Li(NH$_{3}$)BH$_{4}$ (monoammine lithium borohydride) [No. 62] by r2SCAN+rVV10 => effective mass of electrons along the crystallographic a axis 0.59 m0, m$_{e}$*[010] 0.85 m0, m$_{e}$* along c 0.95 m0
In$_{2}$Mn$_{3}$O$_{14}$Sb$_{3}$ [No. 12] by r2SCAN+U => m$_{e}$*[010] 0.28 m0, electron effective mass along a direction 17° from [001] 0.29 m0, electron effective mass at 17° from the normal to the bc plane 0.32 m0
C$_{14}$H$_{20}$BClFeOSn [No. 2] by r2SCAN+rVV10 => effective mass of electrons along the crystallographic a axis 1.5 m0, m$_{e}$* at 2° from the (010) plane normal 15 m0
Eu$_{4}$H$_{14}$Mg$_{3}$ [No. 189] by r2SCAN => electron eff. mass (ab plane) 1.6 m0, m$_{e}$* along c 0.69 m0
Ba2(CN2)BrCl [Cm] by r2SCAN+rVV10 => m$_{e}$*[010] 0.49 m0, effective mass of electrons at an angle of 17° to [101] 0.57 m0, [10$\bar{1}$]-direction electron mass 0.69 m0
C$_{12}$H$_{10}$O$_{16}$Tb$_{2}$ [No. 2] by r2SCAN+rVV10 => effective mass of electrons at an angle of 20° to [10$\bar{1}$] 3.5 m0, effective mass of electrons at an angle of 14° to [101] 10 m0, m$_{e}$* at 14° from the (010) plane normal 23 m0
Gd$_{2}$I$_{2}$Pb [No. 164] by r2SCAN+rVV10 => electron eff. mass (ab plane) 0.27 m0, m$_{e}$* along c 1.0 m0
BrCl$_{2}$IMn$_{2}$ [No. 160] by r2SCAN+U+rVV10 => electron eff. mass (ab plane) 1.2 m0
CuTa$_{2}$O$_{6}$ (copper(II) tantalate) [No. 12] by r2SCAN => electron effective mass at 19° from the normal to the ab plane 2.7 m0, m$_{e}$*[010] 6.5 m0, electron effective mass at 19° from the a axis 31 m0
C28H34N8O4Se2 [P-1] by r2SCAN+rVV10 => effective mass of electrons at an angle of 16° to [11$\bar{1}$] 7.0 m0, effective mass of electrons at an angle of 22° to [011] 11 m0, electron effective mass at 17° from the a axis 49 m0
O$_{7}$OsTb$_{3}$ [No. 63] by r2SCAN => m$_{e}$* along c 0.62 m0, effective mass of electrons along the crystallographic a axis 6.4 m0, m$_{e}$*[010] 13 m0
Mg$_{3}$(BO$_{3}$)$_{2}$ (trimagnesium diborate) [No. 167] by r2SCAN => electron eff. mass (ab plane) 0.53 m0, m$_{e}$* along c 0.37 m0
C6H10N4O4 [P-1] by r2SCAN+rVV10 => effective electron mass along a direction 9° from [010] 2.4 m0, effective mass of electrons at an angle of 25° to [1$\bar{1}$1] 5.8 m0, effective mass of electrons at an angle of 15° to [10$\bar{1}$] 8.7 m0
CdO$_{6}$RuTe [No. 163] by r2SCAN => electron eff. mass (ab plane) 0.98 m0
KAgYBr6 [C2] by r2SCAN+rVV10 => m$_{e}$*[010] 2.9 m0, m$_{e}$* (⊥ ab) 13 m0
ZnAgCsCl4 [P21/m] by r2SCAN+rVV10 => m$_{e}$*[010] 0.41 m0, electron effective mass at 17° from the a axis 0.42 m0, electron effective mass at 17° from the normal to the ab plane 0.47 m0
AgO$_{8}$ScW$_{2}$ [No. 1] by r2SCAN => effective mass of electrons at an angle of 14° to [111] 1.6 m0, effective electron mass along a direction 19° from [010] 3.5 m0, effective mass of electrons at an angle of 16° to [1$\bar{1}$$\bar{1}$] 9.6 m0
C16H16ClNO2S [P-1] by r2SCAN+rVV10 => effective mass of electrons at an angle of 15° to [11$\bar{1}$] 2.0 m0, effective mass of electrons at an angle of 18° to [1$\bar{1}$$\bar{1}$] 6.5 m0, electron effective mass at 20° from the normal to the bc plane 28 m0
C30H24CuN6O10S2 [P-1] by r2SCAN+rVV10 => electron effective mass at 10° from the a axis 36 m0
Br$_{2}$La$_{2}$OS [No. 26] by r2SCAN+rVV10 => m$_{e}$* along c 0.73 m0, effective mass of electrons along the crystallographic a axis 0.79 m0, m$_{e}$*[010] 8.9 m0
CuO$_{6}$ReSr$_{2}$ [No. 12] by r2SCAN => m$_{e}$*[010] 1.1 m0, electron effective mass at 8° from the normal to the bc plane 1.5 m0, electron effective mass along a direction 8° from [001] 2.5 m0
CsK2IrO2 [Pnnm] by r2SCAN+rVV10 => m$_{e}$*[010] 14 m0, effective mass of electrons along the crystallographic a axis 18 m0, m$_{e}$* along c 23 m0
Cl$_{2}$CsH$_{4}$N [No. 141] by r2SCAN => electron eff. mass (ab plane) 0.46 m0, m$_{e}$* along c 0.44 m0
Er$_{2}$PoS$_{2}$ [No. 71] by r2SCAN+rVV10 => m$_{e}$* along c 0.44 m0, effective mass of electrons along the crystallographic a axis 0.75 m0, m$_{e}$*[010] 0.92 m0